DFT results

| Crystal | Symmetry | System | Functional | Remark | Result |
|---|---|---|---|---|---|
| amorphous InGaZnO4 | - | Zn atom (neighbours O at 1.94, 1.96, 1.97 and 2.13 Å; nearest metal Zn at 2.87 Å; 2.11 Å from the defect) at an O vacancy (charge +2; the missing O was bonded to 1 In and 3 Zn; nearest metals Zn at 2.0 Å, Zn at 2.1 Å, In at 2.3 Å, Zn at 2.6 Å and In at 3.2 Å) | LAK ΔSCF on r²SCAN geometries | not checked against measurements; a learned potential made the glass; without the cell's charged background, about 0.2 eV higher per unit of positive charge | core-level Zn 2p binding-energy shift (relative to its element's mean in the defect-free film) 0.21 eV |
| Cl on O's site in amorphous In-Zn oxide (In:Zn = 1:3) | - | at an O site originally bonded to Zn at 1.92 Å, Zn at 2.15 Å, In at 2.17 Å, In at 2.43 Å | DFT (r2SCAN) | a learned potential made the glass; not checked against measurements; one site in one model | reaction energy of filling the O vacancy (negative if favourable) (from ½Cl2, charge 0 when empty and +1 when filled, Fermi level at the conduction band minimum) -2.11 eV; reaction energy of filling the O vacancy (negative if favourable) (from ½Cl2, charge +2 when empty and +1 when filled, Fermi level at the conduction band minimum) -1.59 eV |
| shorted thin-film capacitor of wurtzite-structured AlN(0001) with Nb-terminated NbN(111) as top and bottom electrodes | - | 8 cation layers thick, rock-salt NbN strained to match the film, abrupt interfaces, single domain | r²SCAN+rVV10 | not checked against measurements | mean out-of-plane polar cation-anion offset in the bulk 0.59 Å |
| thermal ALD of RhSi on Si-terminated MnP-type RhSi(011) (axes b < a < c) from [RhCl(CO)2]2, then SiH2I2 | - | doses: 10 Pa for 2 s then 100 Pa for 10 s, with 5 s purges | a mean-field microkinetic model on optB88-vdW//rev-vdW-DF2 (worse than guessing on published processes) | this model missed its lab check; growth from the precursor alone may be false; the model has no sink for the precursor's carbon, so any that stays limits growth; saturation is unsure, as dense layers rebuild the surface; unlimited, CVD-like growth from an endless supply of gas; the amount may depend on the film's assumed reach | net Rh growth per cycle (400 °C) 38 atoms/nm²; net Si growth per cycle (400 °C) 50 atoms/nm² |
| germanium (Ge) | - | S–Sb defect pair (S_Ge–Sb_Ge), at the measured lattice, charge +1, C3v symmetry, local vibrational mode: the only one, 2-fold degenerate | DFT (r2SCAN) | - | harmonic wavenumber 305 cm-1; harmonic wavenumber (64-site cell, one k-point) 305 cm-1; harmonic wavenumber (³⁴S in place of ³²S at the defect's S) 300 cm-1 |
| first transition state in the aqueous cleavage of the Si-O bond of Si(OCH2CH3)3-OCH2CH3 by water | - | 3 further explicit waters, in pure water, associative path; at this point: Si-O forms and 3 H transfers | B3LYP-D4/C-PCM | - | Si-O distance (bond to the leaving group) 1.754 Å; magnitude of the imaginary frequency 301 cm-1; Si-O distance (forming bond) 1.762 Å; angle between the forming bond and the bond to the leaving group 87 degrees |
| germanium dangling bond with two O back-bonds and one Ge back-bond near the GeO2/Ge(001) interface (model no. 2) | - | 1.1 Å into the amorphous GeO2 from interface 1, total charge 0, reaction: Ge• + H2O → Ge-OH + H | DFT (r2SCAN) | one path at one site in one model; the released atom ends up bonded, not free; an end point may not be fully relaxed; more than one step, with one saddle converged; the path dips below its start; not checked against measurements | forward barrier 1.40 eV |
| Cl_i defect in amorphous In-Ga-Zn oxide, cation ratio In:Ga:Zn = 10:1:1 | - | where at charge -1 it settles as chloride, Cl forming 2.48 Å and 2.51 Å bonds to In, Fermi level at the bottom of the conduction band, ½Cl2 as the reference state | DFT (r2SCAN) | a learned potential made the glass; not checked against measurements; one site in one model; includes a lasting rearrangement of the glass | formation energy (charge -1) -1.01 eV |
| amorphous indium-gallium oxide (3:1 In:Ga) | - | O atom (bonded to 4 In; 3.22 Å from the defect) at interstitial H (charge +1; as a hydroxyl; nearest metals In at 2.7 Å, In at 2.8 Å, In at 2.8 Å, Ga at 3.0 Å and In at 3.2 Å) | DFT (r2SCAN) | such values missed their lab check; a learned potential made the glass; includes a lasting rearrangement of the glass | quadrupole coupling C_Q of ¹⁷O 2.07 MHz; field-gradient asymmetry η 0.53 |
| α-In2Se3 bilayer whose upper layer (4-fold side down) shifts laterally from BcCaB to CaAbC over an AcBbA lower layer (4-fold side up) | - | under a normal load of 0.5 GPa, stacking sequence read from the bottom, uppercase = anion | DFT (LDA) | not checked against measurements; a layer's own planes slip at some shifts, so it may keep its form only by symmetry | lattice constant (fixed at the lone layer's) 3.982 Å; change in the electrostatic potential step (vacuum above minus below) 31.6 mV; switchable 2D polarization (half the magnitude of the change in the vertical dipole per area) 0.140 pC/m; peak interlayer shear stress 455 MPa |
| fluorinated ZnO(10-10) in the wurtzite structure, 11.9×10¹⁴ F/cm² | - | reaction ZnBr* + F* + HBr(g) → ZnBr2* + HF(g) at a top Zn atom (originally bonded to 4 F and 1 O), A = 1.34 nm² per surface cell | RPBE//r²SCAN+rVV10 | not checked against measurements; a state may be metastable; the surface is metastable, as it has a lower form | reaction energy of the ligand's uptake -0.36 eV |
| diamond cubic Si | Fd-3m | Ga on Si's site next to a vacancy of Si, net spin 0 μB at charge +1 and 1 μB at charge 0 | HISS | this method missed its lab check | transition level above valence band (+1/0) 0.39 eV; transition level below conduction band (+1/0) 1.03 eV |